Si(100)(2×1) with H–Si–Si–H dimers after replacement of H by I to a coverage of 6.8 × 10¹⁴ atoms/cm², recoil ejection of SiI from the surface, whole SiI group kicked along the outward surface normal, 3 Si–Si bonds to the surface, group's Si atom 2.45 Å below the topmost atom, 1.18 nm² cell, 0 K by RPBE on r²SCAN geometries (remark: the same calculation in r2SCAN missed its lab check on differences between elements' cohesive energies) => unrelaxed removal energy of neutral SiI (all atoms fixed) 4.88 eV
initially bare amorphous HfO2, then modified (O replaced by 2 F: 0.8 per nm²), recoil ejection of HfF from the surface, kick along the outward normal to the group HfF as a whole with ligands that it shared with its neighbours, which has 5 Hf-O and 1 F-Hf bonds to the surface and whose Hf lies 1.08 Å below the highest atom, 1.19 nm² cell at 0 K by RPBE on r²SCAN geometries (remark: not checked against measurements; a learned potential made the glass) => unrelaxed removal energy of neutral HfF (all atoms fixed) 18.31 eV